First-principles data

[HSE12s] BaTiH4(11-20) surface (space group R-3m, no. 166), 6.9-Å-thick slab (remark: doubtful: it includes the strain energy of another functional's geometry): surface energy = -0.2 J/m^2
[SevenNet-l3i5 (machine-learned potential)] scheelite-type sodium perrhenate(0 0 1) surface, 5.8-Å-thick slab: surface energy = 0.2 J/m^2
[SevenNet-0 (machine-learned potential)] ZrNbO4(1 1 0) surface (space group I4_1md, no. 109), 7.2-Å-thick slab: surface energy = 0.9 J/m^2
[HSE06 hybrid DFT] AgSbSe (space group Pnma), (010) surface, 4.3 Å film (remark: doubtful: it includes the strain energy of another functional's geometry): surface energy = 0.3 J/m^2
[r2SCAN meta-GGA] Ta4VMo(1 1 0) surface (space group P4/mmm, no. 123), 9.0-Å-thick slab: surface energy = 2.6 J/m^2
[HSE06 hybrid DFT] V3W3N4(1 1 0) surface (space group P4mm, no. 99), 4.1-Å-thick slab (remark: doubtful: it includes the strain energy of another functional's geometry): surface energy = 1.6 J/m^2
[HSE06 hybrid DFT] BaTeI (space group Immm), (010) surface, 9.7 Å film: surface energy = 0.1 J/m^2
[PET-MAD-S 1.6 (machine-learned potential)] BaCd(1 1 0) surface (space group Pm-3m, no. 221), 5.9-Å-thick slab: surface energy = 0.4 J/m^2
[HSE06 hybrid DFT] Zr2Nb (space group P4/nmm), (001) surface, 11.3 Å film (remark: doubtful: it includes the strain energy of another functional's geometry): surface energy = 1.4 J/m^2
[r2SCAN meta-GGA] Sc6ReO12(11-20) surface (space group R-3, no. 148), 9.2-Å-thick slab: surface energy = 1.3 J/m^2
[GGA-PBEsol] strontium arsenide(0001) surface (space group P-3m1, no. 164), 6.7-Å-thick slab: surface energy = 0.4 J/m^2
[SevenNet-0 (machine-learned potential)] Ti2Ni(1 0 1) surface (space group I4/mcm, no. 140), 13.2-Å-thick slab: surface energy = 1.8 J/m^2
[HSE06 hybrid DFT] CoAl3(1 0 0) surface (space group P4_2/mnm, no. 136), 6.2-Å-thick slab (remark: doubtful: it includes the strain energy of another functional's geometry): surface energy = 2.1 J/m^2
[r2SCAN meta-GGA] Rh2CoAl(11-20) surface (space group P3m1, no. 156), 4.0-Å-thick slab: surface energy = 2.2 J/m^2
[HISS+SOC] MgLaNiAl(1 1 0) surface (space group Cmc2_1, no. 36), 7.9-Å-thick slab (remark: doubtful: it includes the strain energy of another functional's geometry): surface energy = 1.3 J/m^2
[SOGGA] In2ZrCl6 (space group C2/m), (001) surface, 5.7 Å film (remark: doubtful: it includes the strain energy of another functional's geometry): surface energy = 0.0 J/m^2
[HSE06 hybrid DFT] FeP4 (space group C2221), (010) surface, 10.1 Å film (remark: doubtful: it includes the strain energy of another functional's geometry): surface energy = 1.8 J/m^2
[EAM (force field)] AgCu2Al2 (space group P4/mbm), (100) surface, 10.7 Å film: surface energy = 1.2 J/m^2
[r2SCAN+D3(BJ)] Sr2Rh (space group Fm-3m), (311) surface, 10.9 Å film (remark: doubtful: the cells may differ in a second way, such as a distortion that only some of them made, so their differences needn't come from the stated change): surface energy = 0.7 J/m^2
[MACE-MPA-0 (machine-learned potential)] RhAsS(1 1 0) surface (space group P2_13, no. 198), 8.1-Å-thick slab: surface energy = 1.4 J/m^2
[EAM (force field)] PdAg2(0 0 1) surface (space group I4/mmm, no. 139), 11.8-Å-thick slab: surface energy = 0.9 J/m^2
[r2SCAN meta-GGA] La2Rh2Pd(1 0 1) surface (space group P4/mbm, no. 127), 5.1-Å-thick slab: surface energy = 1.1 J/m^2
[r2SCAN meta-GGA] CaZn2GaAl(1 0 0) surface (space group Imm2, no. 44), 12.2-Å-thick slab: surface energy = 1.1 J/m^2
[r2SCAN meta-GGA] AlBiS2 (space group P2/c), (110) surface, 9.6 Å film: surface energy = 0.5 J/m^2
[GGA-PBEsol] Pt3Si(0 1 0) surface (space group C2/m, no. 12), 3.9-Å-thick slab: surface energy = 2.0 J/m^2
[HISS] ZrCu2Ga (space group Fm-3m), (110) surface, 4.3 Å film (remark: doubtful: it includes the strain energy of another functional's geometry): surface energy = 1.6 J/m^2
[MACE-MPA-0 (machine-learned potential)] CeTeCl(1 0 0) surface (space group P4/nmm, no. 129), 4.4-Å-thick slab: surface energy = 0.2 J/m^2
[r2SCAN+SOC] CdGaSbSe(11-20) surface (space group R3m, no. 160), 15.1-Å-thick slab (remark: doubtful: it includes the strain energy of another functional's geometry): surface energy = 0.4 J/m^2
[r2SCAN meta-GGA] BaLa3(1 1 0) surface (space group P4/mmm, no. 123), 7.9-Å-thick slab: surface energy = 0.5 J/m^2
[r2SCAN meta-GGA] Zr2AlSi2(1 0 0) surface (space group Immm, no. 71), 7.7-Å-thick slab: surface energy = 1.8 J/m^2
[PET-OMat-S (machine-learned potential)] Ca3Al2Ge4(0 1 0) surface (space group C2/m, no. 12), 4.1-Å-thick slab: surface energy = 0.8 J/m^2
[r2SCAN+SOC] ZrSnTe4(1 1 0) surface (space group Imma, no. 74), 11.2-Å-thick slab (remark: doubtful: it includes the strain energy of another functional's geometry): surface energy = 0.2 J/m^2